{"formula": "BeCdO2", "sg": "I-42d", "case": "(110) surface, 9.8 Å film", "xc": "r²SCAN", "E_vac − E_VBM [eV]": 6.06}
{"formula": "MoSSe", "case": "P substituting for Se in a sheet, 1 in 12", "xc": "GGA-PBEsol", "E_vac − E_VBM [eV]": 5.57}